Calculated properties

## alpha-quartz SiO2, complex of O-site C and an interstitial Cu atom (C_O–Cu_i), charge -1, atom: C with 3 Si at 1.75 Å, part of the defect
PBEsol ΔSCF on r²SCAN geometries results
remark: such values missed their lab check
C 1s core-level shift with respect to C_Si in the 0 charge state: -10.85 eV